- RhIr2Nb (P4/mmm, no. 123), Ir_Nb^×, 32-atom cell: r2SCAN+SOC near-Fermi-level density of states (DOS, window half-width ≈ 0.4 eV) 0.609 states/eV per atom
- molybdenum mononitride (P6_3/mmc, no. 194), Pb_Mo (site 2 of 2), 1 in 16: BEEF-vdW near-Fermi-level density of states (DOS, window half-width ≈ 0.4 eV) 0.488 states/eV per atom
- NbW3Se6Te2 (Pm), Ta substituting for W (site 1 of 3), 1 in 6: r2SCAN+rVV10+SOC near-Fermi-level density of states (DOS, window half-width ≈ 0.4 eV) 0.399 states/eV per atom
- Al4NiY2Si2 (C2/m, no. 12), Pd_Ni, 1 in 4: r²SCAN near-Fermi-level density of states (DOS, window half-width ≈ 0.4 eV) 0.312 states/eV per atom
- Cu4Ni3Co (Cmm2, no. 35), Cu_Co^×, 32-atom cell: optPBE-vdW near-Fermi-level density of states (DOS, window half-width ≈ 0.4 eV) 1.044 states/eV per atom, near-E_F spin polarization -41.93 %, net spin magnetisation per cell 7.787 μB, largest local spin magnetic moment μ_spin 1.554 μB
- In2NSb (Pmc2_1, no. 26): r²SCAN near-Fermi-level density of states (DOS, window half-width ≈ 0.4 eV) 0.173 states/eV per atom, VRH shear modulus G 25.51 GPa, Young's modulus (Voigt–Reuss–Hill average) 68.45 GPa, ν_VRH 0.342, speed of sound (longitudinal, polycrystalline) 4.085 km/s, polycrystalline transverse sound velocity 2.003 km/s
- AgPt (Pmmn, no. 59), Au_Ag, 1 in 16: OFR2 near-Fermi-level density of states (DOS, window half-width ≈ 0.4 eV) 0.464 states/eV per atom
- AlPd3Sr2Si4 (P-4m2, no. 115): r2SCAN+SOC near-Fermi-level density of states (DOS, window half-width ≈ 0.4 eV) 0.352 states/eV per atom
- Sn2Ir (Fm-3m, no. 225): r²SCAN near-Fermi-level density of states (DOS, window half-width ≈ 0.4 eV) 0.409 states/eV per atom
- Pd5Ti3 (P4/mmm, no. 123), Y_Pd (next to 5 Pd and 5 Ti), 1 in 20: GGA-PBEsol near-Fermi-level density of states (DOS, window half-width ≈ 0.4 eV) 0.829 states/eV per atom
- Sc4Se3S (Cmmm, no. 65), V_Se^× (site 2 of 2), 32-atom cell: LDA near-Fermi-level density of states (DOS, window half-width ≈ 0.4 eV) 0.590 states/eV per atom
- Ca2InGaN2 (P4mm), Yb substituting for Ca (site 1 of 2), 1 in 8: r2SCAN+SOC (remark: doubtful: a missing or small moment may come from starting with too little spin, or none) near-Fermi-level density of states (DOS, window half-width ≈ 0.4 eV) 0.480 states/eV per atom